an isolated pair of neutral O and Zn atoms, lowest electronic state found, relative to the separate atoms / scalar-relativistic CCSD(T) (remark: not checked against measurements) / interaction energy (0.9 Å apart) 51.14 eV / interaction energy (1 Å apart) 29.76 eV / interaction energy (1.1 Å apart) 16.44 eV / interaction energy (1.2 Å apart) 8.308 eV / interaction energy (1.3 Å apart) 3.497 eV / interaction energy (1.4 Å apart) 0.777 eV
isolated neutral Lu–Au atom pair, lowest electronic state found, relative to the separate atoms / scalar-relativistic ωB97M-V (remark: not checked against measurements) / interaction energy (1.6 Å apart) 17.74 eV / interaction energy (1.8 Å apart) 5.659 eV / interaction energy (2 Å apart) 0.307 eV / interaction energy (2.2 Å apart) -2.066 eV
isolated neutral Rh–Hg atom pair, lowest electronic state found, relative to the separate atoms / scalar-relativistic Hartree-Fock (remark: not checked against measurements) / interaction energy (0.9 Å apart) 457.6 eV / interaction energy (1 Å apart) 287.7 eV / interaction energy (1.1 Å apart) 186.5 eV / interaction energy (1.2 Å apart) 122.7 eV / interaction energy (1.3 Å apart) 82.63 eV / interaction energy (1.4 Å apart) 56.01 eV
isolated neutral Fe–Ga atom pair, lowest electronic state found, relative to the separate atoms / scalar-relativistic CCSD(T) (remark: not checked against measurements) / interaction energy (2 Å apart) 0.013 eV / interaction energy (2.2 Å apart) -0.696 eV
isolated neutral Ba–Hg atom pair, lowest electronic state found, relative to the separate atoms / scalar-relativistic LDA (remark: not checked against measurements) / interaction energy (1.5 Å apart) 45.23 eV / interaction energy (1.6 Å apart) 31.04 eV / interaction energy (1.8 Å apart) 14.99 eV / interaction energy (2 Å apart) 7.469 eV / interaction energy (2.2 Å apart) 3.834 eV / interaction energy (2.4 Å apart) 1.864 eV
isolated neutral S–Sn atom pair, lowest electronic state found, relative to the separate atoms / scalar-relativistic LDA (remark: not checked against measurements) / interaction energy (0.6 Å apart) 857.0 eV / interaction energy (0.7 Å apart) 513.1 eV / interaction energy (0.8 Å apart) 307.6 eV / interaction energy (0.9 Å apart) 190.1 eV / interaction energy (1 Å apart) 121.5 eV / interaction energy (1.1 Å apart) 79.28 eV
homonuclear pair of neutral gold atoms in isolation, lowest electronic state found, relative to the separate atoms / scalar-relativistic CCSD(T) (remark: not checked against measurements) / interaction energy (2.4 Å apart) -2.138 eV
an isolated pair of neutral C and Al atoms, lowest electronic state found, relative to the separate atoms / scalar-relativistic r²SCAN (remark: not checked against measurements) / interaction energy (0.7 Å apart) 81.31 eV / interaction energy (0.8 Å apart) 52.58 eV / interaction energy (0.9 Å apart) 34.99 eV / interaction energy (1 Å apart) 23.11 eV / interaction energy (1.1 Å apart) 14.69 eV / interaction energy (1.2 Å apart) 8.820 eV
an isolated pair of neutral Br and Cd atoms, lowest electronic state found, relative to the separate atoms / scalar-relativistic LDA (remark: not checked against measurements) / interaction energy (0.7 Å apart) 819.7 eV / interaction energy (0.8 Å apart) 502.6 eV / interaction energy (0.9 Å apart) 306.4 eV / interaction energy (1 Å apart) 188.2 eV / interaction energy (1.1 Å apart) 118.0 eV / interaction energy (1.2 Å apart) 75.27 eV
isolated neutral Br–Ru atom pair, lowest electronic state found, relative to the separate atoms / scalar-relativistic Hartree-Fock (remark: not checked against measurements) / interaction energy (0.7 Å apart) 736.6 eV / interaction energy (0.8 Å apart) 459.0 eV / interaction energy (0.9 Å apart) 291.4 eV / interaction energy (1 Å apart) 185.4 eV / interaction energy (1.1 Å apart) 117.1 eV / interaction energy (1.2 Å apart) 74.83 eV
isolated neutral Sc–Re atom pair, lowest electronic state found, relative to the separate atoms / scalar-relativistic MP2 (remark: not checked against measurements; lacks spin-orbit coupling, which matters here) / interaction energy (1 Å apart) 127.5 eV / interaction energy (1.1 Å apart) 76.08 eV / interaction energy (1.2 Å apart) 44.57 eV
isolated neutral Na–Cu atom pair, lowest electronic state found, relative to the separate atoms / scalar-relativistic PBE0 (remark: not checked against measurements) / interaction energy (1.6 Å apart) 2.674 eV / interaction energy (1.8 Å apart) 0.476 eV / interaction energy (2 Å apart) -0.632 eV / interaction energy (2.2 Å apart) -1.176 eV
an isolated pair of neutral Ge and Pb atoms, lowest electronic state found, relative to the separate atoms / scalar-relativistic MP2 (remark: not checked against measurements; lacks spin-orbit coupling, which matters here) / interaction energy (1.1 Å apart) 135.4 eV / interaction energy (1.2 Å apart) 84.88 eV / interaction energy (1.3 Å apart) 53.55 eV / interaction energy (1.4 Å apart) 33.73 eV / interaction energy (1.5 Å apart) 20.98 eV / interaction energy (1.6 Å apart) 12.67 eV
isolated neutral O–Cu atom pair, lowest electronic state found, relative to the separate atoms / scalar-relativistic CCSD(T) (remark: not checked against measurements) / interaction energy (0.9 Å apart) 45.40 eV / interaction energy (1 Å apart) 25.81 eV / interaction energy (1.1 Å apart) 13.72 eV / interaction energy (1.2 Å apart) 6.262 eV / interaction energy (1.3 Å apart) 1.806 eV / interaction energy (1.4 Å apart) -0.663 eV
isolated neutral S–Ca atom pair, lowest electronic state found, relative to the separate atoms / scalar-relativistic LDA (remark: not checked against measurements) / interaction energy (0.45 Å apart) 988.4 eV / interaction energy (0.5 Å apart) 742.5 eV / interaction energy (0.6 Å apart) 451.5 eV / interaction energy (0.7 Å apart) 295.1 eV / interaction energy (0.8 Å apart) 194.3 eV / interaction energy (0.9 Å apart) 123.6 eV
isolated neutral Be–Ca atom pair, lowest electronic state found, relative to the separate atoms / scalar-relativistic MP2 (remark: not checked against measurements) / interaction energy (0.07 Å apart) 10275.3 eV / interaction energy (0.1 Å apart) 6096.2 eV / interaction energy (0.125 Å apart) 4302.4 eV / interaction energy (0.15 Å apart) 3199.5 eV / interaction energy (0.2 Å apart) 1949.4 eV / interaction energy (0.25 Å apart) 1268.3 eV
an isolated pair of neutral K and Sb atoms, lowest electronic state found, relative to the separate atoms / scalar-relativistic MP2 (remark: not checked against measurements) / interaction energy (0.6 Å apart) 1009.9 eV / interaction energy (0.7 Å apart) 598.3 eV / interaction energy (0.8 Å apart) 374.6 eV / interaction energy (0.9 Å apart) 247.3 eV / interaction energy (1 Å apart) 168.0 eV / interaction energy (1.1 Å apart) 115.9 eV
isolated neutral Pd–Au atom pair, lowest electronic state found, relative to the separate atoms / scalar-relativistic r²SCAN (remark: not checked against measurements) / interaction energy (0.4 Å apart) 8109.7 eV / interaction energy (0.45 Å apart) 5635.2 eV / interaction energy (0.5 Å apart) 4031.7 eV / interaction energy (0.6 Å apart) 2215.4 eV / interaction energy (0.7 Å apart) 1273.9 eV / interaction energy (0.8 Å apart) 745.0 eV
isolated neutral Ca–Sc atom pair, lowest electronic state found, relative to the separate atoms / scalar-relativistic ωB97M-V (remark: not checked against measurements) / interaction energy (1.1 Å apart) 59.48 eV / interaction energy (1.2 Å apart) 41.04 eV / interaction energy (1.3 Å apart) 28.56 eV / interaction energy (1.4 Å apart) 19.92 eV / interaction energy (1.5 Å apart) 13.93 eV / interaction energy (1.6 Å apart) 9.838 eV
an isolated pair of neutral Ni and Te atoms, lowest electronic state found, relative to the separate atoms / scalar-relativistic PBE0 (remark: not checked against measurements) / interaction energy (2.2 Å apart) -2.528 eV
an isolated pair of neutral Be and F atoms, lowest electronic state found, relative to the separate atoms / scalar-relativistic CCSD(T) (remark: not checked against measurements) / interaction energy (0.6 Å apart) 70.33 eV / interaction energy (0.7 Å apart) 36.32 eV / interaction energy (0.8 Å apart) 16.66 eV / interaction energy (0.9 Å apart) 5.629 eV / interaction energy (1 Å apart) -0.414 eV / interaction energy (1.1 Å apart) -3.590 eV
isolated neutral N–Ca atom pair, lowest electronic state found, relative to the separate atoms / scalar-relativistic r²SCAN (remark: not checked against measurements) / interaction energy (0.1 Å apart) 10340.1 eV / interaction energy (0.125 Å apart) 7264.0 eV / interaction energy (0.15 Å apart) 5363.1 eV / interaction energy (0.2 Å apart) 3174.4 eV / interaction energy (0.25 Å apart) 2000.4 eV / interaction energy (0.3 Å apart) 1325.6 eV
isolated neutral Ar–Zn atom pair, lowest electronic state found, relative to the separate atoms / scalar-relativistic MP2 (remark: not checked against measurements) / interaction energy (0.2 Å apart) 10137.2 eV / interaction energy (0.25 Å apart) 6267.5 eV / interaction energy (0.3 Å apart) 4033.3 eV / interaction energy (0.35 Å apart) 2720.5 eV / interaction energy (0.4 Å apart) 1921.3 eV / interaction energy (0.45 Å apart) 1407.7 eV
an isolated pair of neutral Zr and Os atoms, lowest electronic state found, relative to the separate atoms / scalar-relativistic ωB97M-V (remark: not checked against measurements) / interaction energy (0.8 Å apart) 626.3 eV / interaction energy (0.9 Å apart) 372.2 eV / interaction energy (1 Å apart) 222.1 eV
isolated neutral Zr–Hg atom pair, lowest electronic state found, relative to the separate atoms / scalar-relativistic PBE0 (remark: not checked against measurements) / interaction energy (0.8 Å apart) 705.8 eV / interaction energy (0.9 Å apart) 429.6 eV / interaction energy (1 Å apart) 267.9 eV / interaction energy (1.1 Å apart) 171.1 eV / interaction energy (1.2 Å apart) 111.5 eV / interaction energy (1.3 Å apart) 73.85 eV
an isolated pair of neutral K and As atoms, lowest electronic state found, relative to the separate atoms / scalar-relativistic r²SCAN (remark: not checked against measurements) / interaction energy (1.1 Å apart) 74.11 eV / interaction energy (1.2 Å apart) 48.88 eV / interaction energy (1.3 Å apart) 32.35 eV / interaction energy (1.4 Å apart) 21.57 eV / interaction energy (1.5 Å apart) 14.54 eV / interaction energy (1.6 Å apart) 9.913 eV
isolated neutral Ti–Te atom pair, lowest electronic state found, relative to the separate atoms / scalar-relativistic CCSD(T) (remark: not checked against measurements) / interaction energy (1.2 Å apart) 78.21 eV / interaction energy (1.5 Å apart) 22.85 eV / interaction energy (1.6 Å apart) 14.43 eV / interaction energy (1.8 Å apart) 4.230 eV / interaction energy (2 Å apart) -0.494 eV / interaction energy (2.2 Å apart) -2.478 eV
an isolated pair of neutral K and Ru atoms, lowest electronic state found, relative to the separate atoms / scalar-relativistic ωB97M-V (remark: not checked against measurements) / interaction energy (2 Å apart) 0.701 eV / interaction energy (2.2 Å apart) -0.003 eV / interaction energy (2.4 Å apart) -0.575 eV / interaction energy (2.6 Å apart) -0.955 eV
isolated neutral Sr–I atom pair, lowest electronic state found, relative to the separate atoms / scalar-relativistic PBE0 (remark: not checked against measurements) / interaction energy (0.35 Å apart) 7987.7 eV / interaction energy (0.4 Å apart) 5489.9 eV / interaction energy (0.45 Å apart) 3912.2 eV / interaction energy (0.5 Å apart) 2895.2 eV / interaction energy (0.6 Å apart) 1689.1 eV / interaction energy (0.7 Å apart) 1009.8 eV
isolated neutral Zn–Sn atom pair, lowest electronic state found, relative to the separate atoms / scalar-relativistic LDA (remark: not checked against measurements) / interaction energy (0.3 Å apart) 9221.7 eV / interaction energy (0.35 Å apart) 6179.8 eV / interaction energy (0.4 Å apart) 4333.9 eV / interaction energy (0.45 Å apart) 3098.3 eV / interaction energy (0.5 Å apart) 2202.5 eV / interaction energy (0.6 Å apart) 1183.0 eV
isolated neutral In–Cs atom pair, lowest electronic state found, relative to the separate atoms / scalar-relativistic Hartree-Fock (remark: not checked against measurements) / interaction energy (2.4 Å apart) 3.065 eV / interaction energy (2.6 Å apart) 1.624 eV / interaction energy (2.8 Å apart) 0.794 eV / interaction energy (3 Å apart) 0.331 eV
isolated neutral Co–Tc atom pair, lowest electronic state found, relative to the separate atoms / scalar-relativistic CCSD(T) (remark: not checked against measurements) / interaction energy (0.3 Å apart) 7531.9 eV / interaction energy (0.35 Å apart) 5049.9 eV / interaction energy (0.4 Å apart) 3512.9 eV / interaction energy (0.45 Å apart) 2502.4 eV / interaction energy (0.5 Å apart) 1831.8 eV / interaction energy (0.6 Å apart) 1003.1 eV